Task: estimate the PET-OMat-S (machine-learned potential) result for β-LiAl (P = 7.5 GPa).
Answer: average volume per atom 14 Å^3/atom